First-principles data

surface reaction Mo(NH3)P(PF3)(ads) → Mo(NH3)(PF3)(ads) + P(ads) on the Mo/N-terminated (001) plane of β-Mo2N by harmonic transition-state theory on rev-vdW-DF2 (remark: this method missed its lab check on barriers) → log10(k_f/s⁻¹) at 200 °C 4.6, log10(k_f/s⁻¹) at 300 °C 6.1, log10(k_f/s⁻¹) at 400 °C 7.1, log₁₀(k_−1/s⁻¹), reverse step, per site with θ = 1 for each reacting adsorbate, T = 300 °C 9.7
reaction MoO2Cl2(a) + H(a) → MoO2Cl(a) + HCl(a) on Si-terminated (112) tetragonal MoSi2 precovered to 7.3 H per nm², 1.24 nm² cell by harmonic transition-state theory on optB88-vdW//rev-vdW-DF2 (remark: the same calculation in rev-vdW-DF2 missed its lab check on clean surfaces' barriers; the surface itself rearranges; the layer rearranges into a higher form than its reference, and a lower one may exist; an adsorbed state may be short-lived; it may split as it lands; the barrier may be far too high, as the path may not begin at the reactant's lowest pose; may be too fast, as any rise to the separated fragments isn't counted) → log10 of the forward rate constant in s⁻¹ at 200 °C, per site at unit coverages -16.5, log10 of the forward rate constant in s⁻¹ at 300 °C, per site at unit coverages -11.2, log10 of the forward rate constant in s⁻¹ at 400 °C, per site at unit coverages -7.4